Calculated properties

We ran r2SCAN meta-GGA on Ag3PtF7 (Cm) (remark: without LO-TO splitting) and found that its highest optical phonon frequency at Γ is 572 cm⁻¹.
We ran r2SCAN meta-GGA on rhombohedral AuRhS2 (R-3m, No. 166) (remark: without LO-TO splitting) and found that its highest optical phonon frequency at Γ is 440 cm⁻¹.
We ran r2SCAN meta-GGA on tetragonal Fe3Co (P4/mmm, No. 123) (remark: without LO-TO splitting) and found that its highest optical phonon frequency at Γ is 326 cm⁻¹.
When cubic ZrRhSb (F-43m, No. 216) is calculated with r2SCAN meta-GGA (remark: without LO-TO splitting), the highest optical phonon frequency at Γ is 207 cm⁻¹.
We ran r2SCAN+rVV10 on MnZrTe3 (P21/m) (remark: without LO-TO splitting) and found that its highest optical phonon frequency at Γ is 200 cm⁻¹.
We ran r2SCAN meta-GGA on orthorhombic NiSi2P3 (Imm2, No. 44) (remark: without LO-TO splitting) and found that its highest optical phonon frequency at Γ is 517 cm⁻¹.
When orthorhombic Sr2MnAs2 (Cmc2_1, No. 36) is calculated with r2SCAN+rVV10 (remark: without LO-TO splitting), the highest optical phonon frequency at Γ is 219 cm⁻¹.
We ran r2SCAN+rVV10 on orthorhombic Ga2Se2S (Imm2, No. 44) (remark: without LO-TO splitting) and found that its highest optical phonon frequency at Γ is 390 cm⁻¹.